First-principles data

Q: What does r2SCAN give for the Hf-Fe-Ga compound Hf6FeGa2 in P-62m (no spin)?
A: The formation energy is -0.3 eV per atom.

Task: estimate the r2SCAN+rVV10 result for potassium nickel bismuth telluride (KNi2BiTe) in I4mm (remark: the magnetic order is undecided).
Answer: magnetic moment 0.2 μB per atom

Q: What does r2SCAN give for CeYW2N6 in Cm (remark: the magnetic order is undecided)?
A: The largest atomic moment is 0.68 μB, the magnetisation is 0.00 T, the size of the spin polarisation at Fermi level is 0.0 % and the lead of parallel spins over the best other order is -3 meV per magnetic atom.

Task: estimate the r2SCAN+rVV10 result for actinium tin bromide (AcSn2Br7) in P21.
Answer: theoretical least direct gap 2.36 eV

Task: estimate the r2SCAN+U result for cesium cobalt gold fluoride (Cs2CoAuF6) in I4/mmm.
Answer: formation energy -2.3 eV per atom

Task: estimate the r2SCAN result for the Rb-K-In-Ga compound RbKInGa2 in I4/mmm.
Answer: volume 31 Å³ per atom

Task: estimate the r2SCAN+U result for Cs4InCrCl8 in I4/mmm.
Answer: magnetic moment 0.0 μB per atom

Q: What does r2SCAN give for calcium cadmium silicide (Ca5CdSi2) in I4/mcm?
A: The magnetic moment is 0.0 μB per atom.

Q: What does r2SCAN give for Li2EuSiS4 in I-42m (remark: the magnetic order is undecided)?
A: The largest atomic moment is 6.88 μB, the magnetisation is 0.51 T and the lead of parallel spins over the best other order is 0.0 meV per magnetic atom.

Task: estimate the r2SCAN result for rubidium potassium gold chloride (Rb2KAu2Cl) in P-3m1.
Answer: formation energy -0.9 eV per atom

Task: estimate the HSE06 result for ordered K2Mg0.5Zn0.5Sn in C2/m.
Answer: theoretical band gap 0.5 eV

Q: What does r2SCANh give for NaAlO2 in Pna21?
A: The theoretical band gap is 5.5 eV.

Task: estimate the r2SCAN result for potassium copper sulfide (K3Cu6S7) in P-4m2.
Answer: density 3.84 g/cm³, energy above competing phases 50 meV/atom, cohesive energy 3.52 eV/atom and states at Fermi level 0.62 per eV per atom

Q: What does r2SCAN+rVV10 give for cadmium indium bromide (CdInBr3) in Cmcm?
A: The density is 5.24 g/cm³, the energy above competing phases is 8 meV/atom and the cohesive energy is 2.60 eV/atom.

Q: What does PBE give for the Cu-Pt-Al compound Cu2PtAl in F-43m?
A: The volume is 13 Å³ per atom.

Q: What does PBE give for the K-Ba compound KBa in P-6m2?
A: The formation energy is 0.1 eV per atom.

Task: estimate the r2SCAN result for manganese niobium oxide (Mn3NbO6) in P1.
Answer: magnetic moment 0.0 μB per atom

Task: estimate the r2SCAN result for Li5Cu(CN)6 in P31m.
Answer: volume 13 Å³ per atom

Q: What does r2SCAN give for La3Sb2Te in Immm?
A: The bulk modulus is 57 GPa.

Q: What does HSE06 give for cadmium thorium fluoride (CdThF6) in P21/m?
A: The theoretical least direct gap is 7.55 eV.

Task: estimate the r2SCAN result for cerium nickel silicide (CeNi5Si3) in Cmcm.
Answer: volume 14 Å³ per atom

Task: estimate the LDA against the same mixture result for Cu3ScAl4O12 in Im-3 (compare: mixture).
Answer: energy in LDA above the mixture of its competing phases 25 meV per atom

Q: What does the learned potential PET-MAD, at its own relaxed structure and not DFT's give for CuH2F4 in P21/c?
A: The volume in a learned potential, at its own relaxed structure is 10.53 Å³ per atom, the formation energy in a learned potential, at its own relaxed structures is -1.620 eV per atom and the energy above rivals in a learned potential, at its own relaxed structures is 53 meV per atom.

Task: estimate the r2SCAN result for zirconium cobalt boride (ZrCo3B2) in P6/mmm.
Answer: magnetic moment 0.0 μB per atom